DFT results

Formula & Theory & Remark & Dissociation energy at 0 K [eV] \\
\hline
gas-phase dissociation AlMe(NEtMe) → Al(NEtMe) + CH3 & r²SCAN-D4//ωB97X-D3(BJ) & not checked against measurements & 1.76 \\